First-principles data

[r2SCAN] amorphous In-Zn oxide (In:Zn = 1:3), Zn atom (bonded to 4 O; 3.47 Å from the defect) at an O vacancy holding one H (charge +1; as H on metal; the missing O was bonded to 1 In and 3 Zn; nearest metals Zn at 1.7 Å, In at 2.1 Å, Zn at 2.2 Å, Zn at 2.5 Å and Zn at 3.1 Å) (remark: such values missed their lab check; a learned potential made the glass): ⁶⁷Zn NQCC (C_Q) = -17.6 MHz, electric-field-gradient (EFG) asymmetry η = 0.56
[r2SCAN] amorphous-phase InGaZnO₄, Zn atom (bonded to 4 O; 3.87 Å from the defect) at an O vacancy holding two H (charge 0; as two H on metals; the missing O was bonded to 3 In and 1 Zn; nearest metals In at 1.8 Å, Zn at 2.0 Å, In at 2.2 Å, In at 2.6 Å and Ga at 3.5 Å) (remark: such values missed their lab check; a learned potential made the glass; includes a lasting rearrangement of the glass): ⁶⁷Zn NQCC (C_Q) = 26.8 MHz, electric-field-gradient (EFG) asymmetry η = 0.36
[HSE06 on r2SCAN geometries] a-InGaZnO (In:Ga:Zn = 1:3:6), Zn atom (bonded to 4 O; 3.75 Å from the defect) at interstitial H (charge -1; as a hydroxyl; nearest metals Zn at 2.4 Å, Zn at 2.7 Å, In at 2.7 Å, In at 2.7 Å and In at 2.8 Å) (remark: such values missed their lab check; a learned potential made the glass; metals trap two of the electrons, and in HSE06 such forms are almost never as stable as charge +1; includes a lasting rearrangement of the glass): ⁶⁷Zn NQCC (C_Q) = -25.7 MHz
[LAK on r2SCAN geometries] amorphous In-Ga-Zn oxide (In:Ga:Zn = 5:1:6), Zn atom (bonded to 4 O; 3.82 Å from the defect) at an O vacancy holding two H (charge +2; as one H on metal and a hydroxyl; the missing O was bonded to 3 In; nearest metals In at 2.0 Å, In at 2.3 Å, In at 2.6 Å, In at 2.9 Å and In at 3.3 Å) (remark: such values missed their lab check; a learned potential made the glass): ⁶⁷Zn NQCC (C_Q) = 16.9 MHz
[LAK on r2SCAN geometries] a-InGaZnO (In:Ga:Zn = 1:1:2), Zn atom (bonded to 4 O and 1 H; to 4 O without the defect; 1.87 Å from the defect) at an O vacancy holding one H (charge -1; as H on metal; the missing O was bonded to 1 Ga and 2 Zn; nearest metals Zn at 1.6 Å, Zn at 1.9 Å, Ga at 2.0 Å, Zn at 2.9 Å and Ga at 3.3 Å) (remark: such values missed their lab check; a learned potential made the glass; it may ionize in a larger cell; metals trap two of the electrons, and in HSE06 such forms are almost never as stable as charge +1): ⁶⁷Zn NQCC (C_Q) = 28.6 MHz